Calculated properties

Q: What does HSE06 give for NaTl2PS4 [I-42m, No. 121]?
A: The calculated E_g (direct) is 2.01 eV, the calculated band gap in the presence of spin-orbit coupling is 1.72 eV and the calculated direct band gap with SOC is 1.78 eV.

Q: What does r2SCAN give for Ac2ZnPtO6 [P21/c]?
A: The calculated E_g (direct) is 1.95 eV and the calculated band gap in the presence of spin-orbit coupling is 1.85 eV.

Q: What does HSE06 give for BaCdCoF6 [P-31c, No. 163]?
A: The calculated E_g (direct) is 4.38 eV.

Task: estimate the HSE06 result for Sr2CaP2 [Ibam, No. 72].
Answer: calculated E_g (direct) 1.96 eV and calculated band gap in the presence of spin-orbit coupling 1.96 eV

Task: estimate the HSE06 result for Rb2CrCl4 [Cmce, No. 64].
Answer: calculated E_g (direct) 2.96 eV

Q: What does HSE06 give for alpha-PdCl2?
A: The calculated E_g (direct) is 2.84 eV and the calculated band gap in the presence of spin-orbit coupling is 2.33 eV.

Q: What does HSE06 give for Fe5O2F8 [P2_1, No. 4]?
A: The calculated E_g (direct) is 1.37 eV.

Task: estimate the r2SCAN result for Rb2BaMgF6 [P2_1/c, No. 14].
Answer: calculated E_g (direct) 7.22 eV

Task: estimate the HSE06 result for KVO(AsO4) [Pna21].
Answer: calculated E_g (direct) 2.93 eV

Task: estimate the HSE06 result for CoTaO4 [C2/m].
Answer: calculated E_g (direct) 3.41 eV and calculated band gap in the presence of spin-orbit coupling 3.40 eV

Task: estimate the HSE06 result for Ag8SeCl6 [R-3, No. 148].
Answer: calculated E_g (direct) 1.68 eV and calculated band gap in the presence of spin-orbit coupling 1.38 eV

Task: estimate the r2SCAN+rVV10 result for C7H16ClN3SSn [P-1, No. 2].
Answer: calculated E_g (direct) 3.53 eV and calculated band gap in the presence of spin-orbit coupling 3.48 eV